Computed values

Compound; Symmetry; System; Method; Remark; Result
rhombohedral lanthanum aluminium oxide; R-3c, rhombohedral; nitrogen–strontium complex (NO–SrLa), charge +2, atom: O with 1 N at 1.46 Å, 1 Al at 1.97 Å, 3 La at 2.60 to 3.10 Å and 1 Sr at 2.74 Å, 1.5 Å from the defect; r2SCAN ΔSCF; such values missed their lab check; "core-level O 1s binding-energy shift (relative to the perfect crystal) 2.61 eV; initial-state part of the O 1s shift (relative to the perfect crystal) 2.63 eV; final-state (screening) part of the O 1s shift (relative to the perfect crystal) -0.02 eV"
clean Si(001)-2×1; -; "band of the Si-H stretch of SiH3 bonded to C (the lower in wavenumber of 2 such; 2 modes per cell) at the reacting site after the step SiH4(g) → SiH3* + H* (at the two atoms of one dimer (bare Si and bare C)), 2.4 nm² cell"; rev-vdW-DF2; "not checked against measurements; another conformer than in r2SCAN+rVV10; the product may have lower forms"; infrared intensity (per cell, field normal to the surface) 21 km/mol
perovskite-type CaTiO3 containing 1 K on Ca sites and 1 Ta on Ti sites per 8 formula units; -; single quasi-random supercell, zero stress; GGA-PBEsol; "not checked against measurements; the perovskite cell's tilts and polarity may come from its cation order"; energy relative to 0.875 perovskite CaTiO3 + 0.125 perovskite KTaO3 82.5 meV per formula unit
amorphous HfO2 with a surface fluorine density of 6.7 nm⁻²; -; "F atom (bonded to W; one of 3 alike) of intact adsorbed WF6, at a coverage of 0.84/nm²"; r2SCAN ΔSCF on r2SCAN+rVV10 geometries; "not checked against measurements; one small patch, and a learned potential made the glass; the surface is metastable, as it has a lower form; a bond of the surface opens"; "core-level F 1s binding-energy shift (relative to F bonded to W in gaseous WF6) -2.58 eV; initial-state part of the F 1s shift (relative to F bonded to W in gaseous WF6) -1.25 eV; final-state (screening) part of the F 1s shift (relative to F bonded to W in gaseous WF6) -1.33 eV"
gas-phase dissociative ionization e⁻ + 1,2,4,5-C6H2F4 → C6HF4 (SMILES Fc1[c]c(F)c(F)cc1F) + H⁺ + 2 e⁻; -; parent molecule: 1,2,4,5-tetrafluorobenzene; CCSD(T)//ωB97X-D3(BJ); -; thermochemical threshold energy at 0 K 18.65 eV
amorphous In-Ga-O with In:Ga = 2:1; -; "In atom (bonded to 5 O; to 6 O without the defect; 2.31 Å from the defect) at an O vacancy (charge +2; the missing O was bonded to 4 In; nearest metals In at 1.8 Å, In at 2.3 Å, In at 2.5 Å, In at 2.8 Å and Ga at 3.5 Å)"; r²SCAN; "not checked against measurements; a learned potential made the glass; includes a lasting rearrangement of the glass; without the cell's charged background, about 0.2 eV higher per unit of positive charge; with the core hole its sign may differ"; "initial-state In 1s binding-energy shift (relative to its element's mean in the defect-free film) 0.34 eV; initial-state In 1s binding-energy shift (relative to the same atom without the defect) 0.41 eV"
4H-carborundum; -; chlorine–titanium complex (ClC–TiSi), 4H polytype, charge 0, spin 1/2, on the quasi-cubic site of C and the quasi-cubic site of Si, about Cs symmetry, nucleus: C with 4 Si at 1.87 to 1.89 Å, 4.05 Å from the atom with the most spin, mean of 2 alike; r2SCAN on HSE06 geometries; "the ground state is unsure; in a test radical the isotropic part was over 25% off the all-electron value"; "isotropic ¹³C hyperfine coupling a 16.6 MHz; axial ¹³C hyperfine coupling b (A∥ = a + 2b) 1.02 MHz"
N-for-O substitution in amorphous Ga-Zn oxide with 5 Ga to every 1 Zn; -; -; r²SCAN; "a learned potential made the glass; not checked against measurements, and a related check on crystals missed; a single hole may be bound too weakly"; "standard deviation over sites of the transition level (+1/0) 0.46 eV; standard deviation over sites of the transition level (0/-1) 0.22 eV; standard deviation over sites of the transition level above valence band (+1/0) 0.44 eV; standard deviation over sites of the transition level above valence band (0/-1) 0.26 eV"
amorphous Ga-Zn-O with Ga:Zn = 1:1; -; "O atom (bonded to 2 Ga and 1 Zn; 3.39 Å from the defect) at an O vacancy (charge +2; the missing O was bonded to 2 Ga and 1 Zn; nearest metals Zn at 2.5 Å, Ga at 2.9 Å, Ga at 2.9 Å, Zn at 2.9 Å and Ga at 3.1 Å)"; r²SCAN; "such values missed their lab check; a learned potential made the glass; includes a lasting rearrangement of the glass"; "quadrupole coupling C_Q of ¹⁷O 5.82 MHz; field-gradient asymmetry η 0.26"
surface step NiCl2* + H* → NiCl* + HCl* on the Ni/Si-terminated NiSi(111) surface at a preadsorbed H coverage of 2.6 nm⁻²; -; slab cell with a surface area of 1.16 nm²; optB88-vdW//rev-vdW-DF2; "this method puts whole depositions too far uphill; the layer rearranges into a higher form than its reference, and a lower one may exist; it may split as it lands"; reaction energy (each species adsorbed separately) 1.00 eV
rutile SnO2; P42/mnm; interstitial Li, charge +1, no free-carrier scattering, 1e20 defects/cm³, averaged over directions; HSE06 (partly with r2SCAN force constants) + T-matrix and Boltzmann transport; "the same calculation in r2SCAN missed its lab check on dopants that give free carriers; the defect's scattering is probably a little low"; lattice thermal conductivity at 300 K (with only the defect's force-constant change, as if it had no mass) 40.9 W/(m K)
GeAsSe; Pnna; interstitial Mn; r2SCAN+rVV10; -; "distance from the Mn atom to its nearest neighbour, Se (charge +2) 2.54 Å; distance from the Mn atom to its nearest neighbour, Se (charge +1) 2.56 Å; distance from the Mn atom to its nearest neighbour, Se (charge 0) 2.53 Å; distance from the Mn atom to its nearest neighbour, Se (charge -1) 2.49 Å; distance from the Mn atom to its nearest neighbour, Se (charge -3) 2.44 Å"
BN (boron nitride); P63mc, hexagonal; WZ, [2-1-10] tension, other σ_ij = 0; GGA-PBEsol; -; true tensile stress (at 15% tensile strain) 85.0 GPa
Br-for-OH exchanged (1.7 nm⁻²) reconstructed amorphous InGaZnO4 with OH; -; recoil ejection of Br from the surface, Br atom 0.85 Å below the topmost atom, with 1 Br-Ga bond to the surface, 5.108 eV recoil along the outward surface normal, 1.16 nm² cell, 0 K, single trajectory; r2SCAN molecular dynamics; a learned potential made the glass; "gain in potential energy (at 14.8 fs) 0.58 eV; gain in potential energy (at 31.3 fs) 1.48 eV; gain in potential energy (at 49.3 fs) 2.23 eV; gain in potential energy (at 71.8 fs) 2.92 eV; gain in potential energy (at 98.8 fs) 3.57 eV; gain in potential energy (at 131.8 fs) 3.85 eV"
Al3 Ni2; P-3m1, trigonal; helium interstitial migration, at the highest saddle for in-plane diffusion in (001), He coordinated by 2 Al and 2 Ni, host Al displaced off lattice sites; r²SCAN; -; "vibrational energy ħω of He in the fixed host (lower of two modes across the path) 41 meV; vibrational energy ħω of He in the fixed host (higher of two modes across the path) 68 meV"
baddeleyite (zirconium(IV) oxide); -; palladium incorporated on the zirconium sublattice (PdZr), charge -3, spin 1/2, about C1 symmetry, nucleus: O with 4 Zr at 2.10 to 2.31 Å, 4.59 Å from the atom with the most spin; PBEsol on HSE06 geometries; -; "isotropic ¹⁷O hyperfine coupling a -3.69 MHz; axial ¹⁷O hyperfine coupling b (A∥ = a + 2b) -1.18 MHz; quadrupole coupling eQVzz/h of ¹⁷O -0.72 MHz; net spin on the atom (in its Voronoi cell) 0.008 electrons"